First-principles data

[r²SCAN molecular dynamics] Si(111), with one H on each top Si atom, then modified (added H: 1.7 per nm²), recoil ejection of SiH from the surface, kick along the outward normal to the group SiH as a whole, which has 3 Si-Si bonds to the surface and whose Si lies 1.50 Å below the highest atom, 1.15 nm² cell at 0 K, one trajectory after a recoil of 9.896 eV: increase in potential energy at t = 97.69 fs = 8.47 eV
[r²SCAN molecular dynamics] bare W(100) slab, one impact of a neutral 8 eV He atom, incident along the normal, on a line that passes 1.86 Å from W at the top and 1.91 Å from W at the top, slab at 0 K, depths below the host's highest atom, negative above it (remark: one trajectory, not a mean): increase in potential energy at t = 103.2 fs = 0.81 eV
[r²SCAN molecular dynamics] diamond(111), with one H on each top C atom, recoil ejection of CH from the surface, kick along the outward normal to the group CH as a whole, which has 3 C-C bonds to the surface and whose C lies 1.10 Å below the highest atom, 0.88 nm² cell at 0 K, one trajectory after a recoil of 15.74 eV: increase in potential energy at t = 3.66 fs = 3.66 eV, increase in potential energy at t = 8.2 fs = 9.29 eV, increase in potential energy at t = 15.63 fs = 13.04 eV, increase in potential energy at t = 26.13 fs = 13.06 eV, increase in potential energy at t = 38.13 fs = 12.48 eV, increase in potential energy at t = 50.13 fs = 11.85 eV
[r²SCAN molecular dynamics] H-terminated Si0.5Ge0.5(100)-(2×1) (one H per dimer atom) after addition of 3.3 HF per nm², recoil ejection of SiF3 from the surface, kick along the outward normal to the group SiF3 as a whole, which has 1 Si-Ge bond to the surface and whose Si lies 1.40 Å below the highest atom, 1.22 nm² cell at 0 K, one trajectory after a recoil of 4.517 eV: increase in potential energy at t = 16.3 fs = 0.50 eV, increase in potential energy at t = 34.3 fs = 1.31 eV, increase in potential energy at t = 55.3 fs = 2.04 eV, increase in potential energy at t = 80.8 fs = 2.66 eV, increase in potential energy at t = 115.3 fs = 3.19 eV, increase in potential energy at t = 164.8 fs = 3.64 eV
[r²SCAN molecular dynamics] bare (-111)-oriented monoclinic HfO2 surface, one impact of a neutral 15 eV Ar atom, incident along the normal, on a line that passes 0.80 Å from O 1.2 Å below the top and 1.59 Å from Hf 1.2 Å below the top, slab at 0 K, depths below the host's highest atom, negative above it (remark: the total energy wasn't well conserved; one trajectory, not a mean): increase in potential energy at t = 1.3 fs = -0.03 eV, increase in potential energy at t = 8.9 fs = -0.05 eV, increase in potential energy at t = 16.6 fs = 0.10 eV, increase in potential energy at t = 24.3 fs = 1.26 eV, increase in potential energy at t = 32.9 fs = 5.75 eV, increase in potential energy at t = 41.6 fs = 8.92 eV
[r²SCAN molecular dynamics] NH2- and NH-terminated a-Si3N4 (rearranged structure), one impact of a neutral 25 eV Ar atom, incident along the normal, on a line that passes 1.32 Å from N 3.1 Å below the top and 1.86 Å from N 2.8 Å below the top, slab at 0 K, depths below the host's highest atom, negative above it (remark: one trajectory, not a mean; a learned potential made the glass): increase in potential energy at t = 35.3 fs = 13.90 eV, increase in potential energy at t = 53.1 fs = 12.94 eV, increase in potential energy at t = 82.7 fs = 10.05 eV, increase in potential energy at t = 112.5 fs = 10.65 eV, increase in potential energy at t = 143.8 fs = 8.45 eV, increase in potential energy at t = 175 fs = 7.41 eV
[r²SCAN molecular dynamics] bare Pt(111) slab, one impact of a neutral 4 eV Xe atom, incident at 45° from the normal, on a line that passes 0.88 Å from Pt at the top and 1.29 Å from Pt at the top, slab at 0 K, depths below the host's highest atom, negative above it (remark: one trajectory, not a mean): increase in potential energy at t = 401.2 fs = 0.72 eV